Computed values

According to HSE06, a sheet of 2H-SnS2 in P-3m1 (2 layers) has a computed VBM–CBM gap of 2.37 eV. When SnS2 (P-3m1) is measured, the band gap is 2.27 eV (monolayer). At the LDA level, W2Mo in Fmmm shows a computed VBM–CBM gap of 0.00 eV. At the LDA level, CrAsBr in P3m1 shows a computed VBM–CBM gap of 0.00 eV. At the PBE level, the (110) surface of TaWMo in I4mm (11.2 Å film) shows a computed VBM–CBM gap of 0.00 eV. According to PBEsol, the (11-20) surface of InGa2Sb2As in P3m1 (slab thickness = 8.6 Å) has a computed VBM–CBM gap of 0.65 eV. According to PBE0@PBE, ordered InSe0.5S0.5 in Pmn2_1 has a computed VBM–CBM gap of 2.52 eV. According to HSE06@PBE, the (110) surface of LiI in Fm-3m (8.5 Å film) has a computed VBM–CBM gap of 4.66 eV. As measured, bulk LiI (Fm-3m) has a band gap of 5.9 eV. According to PBE+D3, the (10-10) surface of 4H-carborundum in P6_3mc (H-terminated 10.7 Å slab) has a computed VBM–CBM gap of 2.59 eV. As measured, bulk SiC (4H, P63mc) has a band gap of 3.2 eV (300 K). According to PBE, the (001) surface of α-cristobalite silicon(IV) oxide (slab thickness = 12.4 Å) has a computed VBM–CBM gap of 3.68 eV. Measurements on bulk SiO2 (amorphous, fused silica) find a band gap of 9.0 eV (298 K). According to HSE06@PBE, a (110) surface slab of magnesium monoxide (film thickness ~12 Å) has a computed VBM–CBM gap of 3.71 eV. At the PBE+D3(BJ) level, a 2D form of Bi2Te2S shows a computed VBM–CBM gap of 0.85 eV. At the SCAN level, ZrTi2N3 in C2/c shows a computed VBM–CBM gap of 0.00 eV.